With DFT (PBEsol), we obtain for monoclinic tungsten diphosphide (under uniaxial strain of -3% in the [010] direction) a longest distance from P to its first shell of neighbours of 2.799 Å and a mean transverse strain of 0.587 %.